Computed values

Q: What does BEEF-vdW give for RuIrCo3 (Imm2)?
A: The electronic DOS in a window of about ±0.2 eV centered on the Fermi energy is 1.358 states/eV per atom, the spin polarization ratio near the Fermi energy is 0.53 % and the largest local spin magnetic moment μ_spin is 0.997 Bohr magnetons.

Q: What does r²SCAN+rVV10 give for the (100) surface plane of tetragonal Ga3NiSr (I4mm) (10.7 Å thick film) (remark: doubtful)?
A: The electronic DOS in a window of about ±0.2 eV centered on the Fermi energy is 0.557 states/eV per atom.